formula, space group, case, method, remark, result
beta-silicon nitride, "P6₃/m, #176", "Nb replacing Si (Nb_Si), charge state +1, free-carrier scattering neglected, defect concentration 1 × 10²⁰ cm⁻³, directionally averaged", HSE06 (partly with r2SCAN force constants) + T-matrix and Boltzmann transport, the same calculation in r2SCAN missed its lab check on dopants that give free carriers; may not be converged in the phonon mesh; this method makes the pure crystal's conductivity far too high, lattice thermal conductivity at 300 K with defect scattering from the mass difference only 102 W/mK
Ti(NH₃)F₄(a) → Ti(NH₃)F₃(a) + F(a) on TiN(100)-N/Ti, -, -, harmonic transition-state theory on rev-vdW-DF2, this method missed its lab check on barriers, log10(k_f/s⁻¹) at 200 °C -3.7; log10(k_f/s⁻¹) at 300 °C -1.1; log10(k_f/s⁻¹) at 400 °C 0.8
a Ga dangling bond (backed by three As) with added H near the interface of Al2O3 on In0.5Ga0.5As(110), -, "0.8 Å into the In0.5Ga0.5As from interface 2, the lower (110) face of In0.5Ga0.5As against Al2O3", HSE, one site in one model; a lower structure may be missing; not checked against measurements, "energy required to remove the H atom to a free neutral atom at fixed defect charge 0 3.03 eV; binding energy of H in the p-type limit (E_F at the In₀.₅Ga₀.₅As VBM, free-atom reference, positive if bound) 1.81 eV; binding energy relative to an isolated H atom with the Fermi level at midgap of In₀.₅Ga₀.₅As (positive = bound) 2.07 eV; binding energy relative to an isolated H atom with the Fermi level at the conduction band minimum of In₀.₅Ga₀.₅As (positive = bound) 2.33 eV"
non-crystalline In–Ga–Zn oxide with [In]:[Ga]:[Zn] = 1:1:2, -, "Zn atom (bonded to 5 O; to 4 O without the defect; 2.49 Å from the defect) at interstitial H (charge +1; as a hydroxyl; nearest metals Ga at 2.4 Å, Zn at 2.5 Å, Zn at 2.6 Å, Zn at 2.8 Å and Ga at 2.9 Å)", HSE06 on r2SCAN geometries, such values missed their lab check; a learned potential made the glass, ⁶⁷Zn C_Q -26.2 MHz
amorphous WO₃ with 4.1 OH/nm² (model of the native oxide on W), -, "reaction O-H* + Ru(EtCp)2 → O-Ru(EtCp)* + EtCpH (Ru(EtCp)2 = bis(ethylcyclopentadienyl)ruthenium) at a full inhibitor layer of butylphosphonic acid (bound by BuPO3H2 + OH* → PC4H10O3* + H2O; 1.4 per nm²), A = 1.46 nm², P = 10 Pa", transition-state theory on r2SCAN+rVV10, "not checked against measurements; an upper limit; from a constrained structure, not a true saddle; its electronic state is in doubt; one patch of a glass that a learned potential made; with estimated vibrations", Arrhenius activation energy of the reaction from the adsorbed state at 250 °C 1.27 eV; log10 of the frequency factor for reaction of the adsorbed molecule in s⁻¹ at 250 °C 13.2; log10 of the rate constant from the adsorbed state in s⁻¹ at 250 °C 0.9
4H-SiC(0001):H (1 H per top Si), -, "etch step (*C)2SiF2 + HF(g) → (*C)SiF3 + *CH (HF breaking the Si-C back bond; once the site has reacted with 1 HF), periodic slab with a lateral area of 0.98 nm²", rev-vdW-DF2//r2SCAN+rVV10, r2SCAN+rVV10 missed its lab check on barriers; on the hexagonally stacked one of this polytype's two terraces; other bonds change too, reverse activation energy 2.61 eV
decomposition of surface-bound CH₃CH(CH₃)CH(CH₃)CH₃ to CH₃CH(CH₃)C(CH₃)CH₃* and H* on Ru/Si-terminated CsCl-type RuSi (110), -, -, harmonic transition-state theory on RPBE//rev-vdW-DF2, "the barrier may be too low, as DFT didn't follow the whole path", "log10 of the reverse rate constant in s⁻¹ at 300 °C, per site at unit coverages 6.5; log10 of the reaction probability per incident gas molecule at 300 °C -23.2"
reaction Mo((CH3)3CN)2(N(CH3)2)2* → Mo(CH3C(CH2)(CH3)N)((CH3)3CN)(N(CH3)2)2* + H* on Mo(110) precovered with 1.7 N(CH3)2 per nm², -, simulation cell of 1.75 nm² in the surface plane, harmonic transition-state theory on RPBE//rev-vdW-DF2, "may be too fast, as any rise to the separated fragments isn't counted; the reactant is unbound in this method, so this means little", log10(k_f/s⁻¹) at 200 °C 7.6; log10(k_f/s⁻¹) at 300 °C 8.5; log10(k_f/s⁻¹) at 400 °C 9.2
transformation of HCl plus In(OH)₂(AsH₂)(H₂O) into AsH₃ plus InCl(OH)₂(H₂O) under aqueous conditions, -, "1 M in pure H2O, no dissociation, no explicit solvent waters", ωB97M-V/C-PCM//B3LYP-D4, checked against only a few measurements, Δ_rG(25 °C) -47.3 kJ mol⁻¹
the gas-phase reaction Si2Cl6 → SiCl3 + SiCl3, -, -, a collision-limit estimate on PBE0-D3(BJ), not checked against measurements, upper-limit estimate of log10(k_∞ / s⁻¹) at T = 200 °C -14.2; upper-limit estimate of log10(k_∞ / s⁻¹) at T = 300 °C -8.2; upper-limit estimate of log10(k_∞ / s⁻¹) at T = 400 °C -4.0
free pair of neutral lithium and hafnium atoms, -, "energy: CM frame, scattering: classical, potential: repulsive part, state: lowest found", scalar-relativistic r2SCAN, not checked against measurements, σ_MT(E = 100 eV) 2.13 Å²; σ_MT(E = 300 eV) 1.12 Å²; σ_MT(E = 1000 eV) 0.506 Å²; σ_MT(E = 3000 eV) 0.215 Å²
aqueous Si-Sn scission with HF₂⁻ as the etching species (SiH₂(OH)-SnH₃ cluster for SiGeSn), -, "direct mechanism with no adduct intermediate, 3 additional explicit waters, etchant concentration 1 mol/L", DLPNO-CCSD(T)/CBS//B3LYP-D4 plus ωB97M-V/SMD solvation, this method missed its lab check, ΔG(isolated reactants → TS4 with 2 H transfers) at 25 °C 14.1 kJ mol⁻¹; Gibbs energy ΔG of the post-reactive complex relative to the reactants at infinite separation (25 °C) -88.1 kJ mol⁻¹
a-In-Zn-O (cation ratio In:Zn = 2:1), -, "Zn atom (with a share of the trapped electrons; neighbours O at 2.02, 2.04 and 2.11 Å; nearest metal In at 2.65 Å; 3.28 Å from the defect) at interstitial H (charge -1; as a hydroxyl; nearest metals In at 2.5 Å, Zn at 2.6 Å, In at 2.7 Å, In at 2.9 Å and In at 2.9 Å)", LAK on r2SCAN geometries, "such values missed their lab check; a learned potential made the glass; it may ionize in a larger cell; metals trap two of the electrons, and in HSE06 such forms are almost never as stable as charge +1; includes a lasting rearrangement of the glass; the sign means little, as η is near 1", ⁶⁷Zn C_Q 14.7 MHz; η (EFG) 0.94
reaction TiH(CH₃)Cl₂* + H* → Ti(CH₃)Cl₂* + H₂* on Al-terminated γ-TiAl(110), -, -, rev-vdW-DF2, this method puts whole depositions too far uphill, energy of reaction with all species adsorbed separately 1.09 eV
"Cl adsorbed on clean Pt(110), coverage 4.6 nm⁻²", -, "removal of one surface atom as PtCl4(g), lateral cell area of 0.87 nm²", r2SCAN+rVV10, not checked against measurements; an upper bound; its electronic state is in doubt; r2SCAN+rVV10's magnetism here may be an artefact, "removal energy of the most easily removed site found, with surface species providing any ligands 8.82 eV"
β-Sn STGB with boundary plane (552) and tilt axis [11̄0], -, -, r²SCAN, r2SCAN puts another bulk phase lower; may depend on the cell's size; the boundary is a wide layer, "radius of the largest empty sphere, measured to the nearest atom center 2.91 Å"
amorphous Ga-Zn oxide (Ga:Zn = 1:5), -, "O atom (bonded to 4 Zn; 2.34 Å from the defect) at an O vacancy (charge 0; the missing O was bonded to 4 Zn; nearest metals Zn at 1.5 Å, Zn at 1.6 Å, Zn at 2.3 Å, Zn at 2.4 Å and Zn at 3.6 Å)", HSE06 on r2SCAN geometries, such values missed their lab check; a learned potential made the glass, ¹⁷O C_Q -2.23 MHz
free pair of neutral helium and iridium atoms, -, "lowest-energy state found, with respect to the isolated atoms", scalar-relativistic ωB97M-V, "not checked against measurements; lacks spin-orbit coupling, which matters here", E_int at R = 1.2 Å 5.488 eV; E_int at R = 1.3 Å 3.156 eV; E_int at R = 1.4 Å 1.882 eV; E_int at R = 1.5 Å 1.233 eV; E_int at R = 1.6 Å 0.938 eV; E_int at R = 1.8 Å 0.709 eV
MoP2, Cmc21, -, rev-vdW-DF2, -, minimum Mo-Mo distance 3.158 Å; d_min(Mo-P) 2.486 Å; minimum P-P distance 2.173 Å
O-vacancy defect near the interface between Al₂O₃ and Al₀.₂₅Ga₀.₇₅N(0001), -, "a-Al₂O₃/Al₀.₂₅Ga₀.₇₅N(0001̄) N-face, interface 2, 1.1 Å into the a-Al₂O₃, site bonded to 3 Al", HISS, one site in one model; the defect moves or rebonds away from this site; the same calculation in HSE06 missed its lab check, effective U for charge state 0 2.55 eV
IGZO (InGaZnO₄), "P2/m, #10", "interstitial F atom (Fᵢ), ordered cation arrangement, net magnetization 3 μB (q = +2), 2 μB (q = +1), local-minimum rather than ground-state structure for q = +1", DD-r2SCAN, the same atoms are lower as another defect, (1+/2+) thermodynamic transition level above the valence band edge 0.66 eV; (1+/2+) thermodynamic transition level below the conduction band edge 3.42 eV
a-Ga-Zn-O (cation ratio Ga:Zn = 1:2), -, "O atom (bonded to 1 Ga and 2 Zn; 3.37 Å from the defect) at interstitial H (charge -1; as a hydroxyl; nearest metals Ga at 2.4 Å, Zn at 2.5 Å, Zn at 2.5 Å, Zn at 2.6 Å and Zn at 3.0 Å)", LAK on r2SCAN geometries, "such values missed their lab check; a learned potential made the glass; it may ionize in a larger cell; metals trap two of the electrons, and in HSE06 such forms are almost never as stable as charge +1", ¹⁷O C_Q 4.40 MHz
clean W(110) surface, -, "reaction Hf(NMe2)4 → Hf(NMe2)3* + NMe2* (Hf(NMe2)4 = tetrakis(dimethylamido)hafnium) at a full inhibitor layer of HCOOH (bound by HCOOH → CHO2* + ½ H2; 7.4 per nm²), less one molecule per cell,, A = 1.48 nm², P = 10 Pa", transition-state theory on rev-vdW-DF2//r2SCAN+rVV10, "not checked against measurements; the inhibitors move aside, over an unknown barrier; with estimated vibrations", log10 of the rate constant from the adsorbed state in s⁻¹ at 250 °C -8.3
a free-standing (001) film of 4 cation layers cut from tetragonal (P42/nmc) Hf0.5Zr0.5O2, -, "indexed on a 3.6 × 3.6 × 5.2 Å cell, Hf and Zr in alternate planes, with 2 H2O taken up on each face per 26 Å² cell", HSE06 on r2SCAN+rVV10 geometries, not checked against measurements, parent-crystal ΔE vs. bulk monoclinic (P21/c) 124.3 meV per cation
"MoCl₅–MoSi₂(110) adsorption system (tetragonal substrate, molybdenum/silicon surface termination)", -, -, detailed balance with unit sticking on r2SCAN+rVV10//rev-vdW-DF2, the same calculation in rev-vdW-DF2 missed its lab check on binding energies, common logarithm of the desorption rate coefficient k_des in s⁻¹ at 200 °C -44.9; common logarithm of the desorption rate coefficient k_des in s⁻¹ at 300 °C -33.9; common logarithm of the desorption rate coefficient k_des in s⁻¹ at 400 °C -26.1
monoclinic hafnium oxide, -, "W replacing Hf (W_Hf), lowest-energy configuration for each charge state", HSE, not checked against measurements, "relaxation volume (charge state +2, electron reservoir at the VBM) -4.7 Å³; relaxation volume in charge state +2 with the Fermi level at the conduction band minimum -4.6 Å³; strain derivative of the defect formation energy, dE_f/dε, for biaxial tension in the (001) plane, q = +2, E_F at the VBM 161 meV/%; strain coefficient of the formation energy for uniaxial stress along [100], tension positive, charge state q = +2, E_F = VBM 103 meV/%"
monoclinic ZrO2, P21/c, "Be on Zr's site, charge -2", r²SCAN, such values missed their lab check, initial-state ΔBE(O 1s) vs. defect-free crystal (single atom at r = 3.4 Å from defect center) -0.27 eV
"H adsorbed on clean Ni(111), coverage 1.6 nm⁻²", -, lateral cell area of 0.62 nm², r2SCAN+rVV10, from a provisional projection, ⟨ICOHP⟩ of the H–Ni bonds of an fcc-site H adatom bonded to 3 Ni -1.48 eV; H–Ni bond order ⟨ICOBI⟩ for added H with 3-fold Ni coordination in an fcc hollow 0.20
the gas-phase dissociation Co(tBu-dad)⁺ → Co⁺ + tBu-dad, -, "tBu-dad: 1,4-di-tert-butyl-1,4-diazabutadiene", ωB97M-V//ωB97X-D3(BJ), not checked against measurements, dissociation energy at 0 K 4.14 eV
B1 magnesium oxide, -, "Na replacing Mg complexed with a vacancy on the O sublattice (Na_Mg–V_O), lowest-energy configuration for each charge state", HSE, not checked against measurements, "lowest eigenvalue of the elastic dipole tensor in charge state -1, with the Fermi level at the VBM (positive for lattice expansion) 6.4 eV; median eigenvalue of P_ij for q = -1 and E_F = E_v (positive = lattice expansion) 8.8 eV; maximum eigenvalue of the elastic dipole tensor P_ij for q = -1 and E_F = E_VBM (positive = expansive) 8.8 eV"
amorphous SiO2 with 4.1 OH per nm², -, "N atom (in C12H34N4Zr; bonded to H, 2 C and Zr; donating an H bond to O) of reacted Zr(NEtMe)4 (turned into C12H34N4Zr (with H2 from the slab, on O)), coverage 0.69 per nm²", r2SCAN+rVV10, "one small patch, and a learned potential made the glass; the surface is metastable, as it has a lower form; other products may be lower", N–H bond length 1.05 Å; minimum bond distance r_min(N–C) 1.48 Å; max. N-C bond distance 1.49 Å; N–Zr bond length 2.36 Å; H···O distance of the donated hydrogen bond 1.70 Å; vertical distance above the highest heavy atom of the adsorbate-free surface 1.0 Å
an isolated pair of neutral B and Ta atoms, -, "lowest electronic state found, head-on collision, by centre-of-mass energy", scalar-relativistic ωB97M-V, "not checked against measurements; lacks spin-orbit coupling, which matters here", minimum interatomic separation R_min in a collision at 1 eV 1.497 Å; minimum interatomic separation R_min in a collision at 3 eV 1.401 Å; minimum interatomic separation R_min in a collision at 10 eV 1.250 Å; minimum interatomic separation R_min in a collision at 30 eV 1.051 Å; minimum interatomic separation R_min in a collision at 100 eV 0.818 Å; minimum interatomic separation R_min in a collision at 300 eV 0.611 Å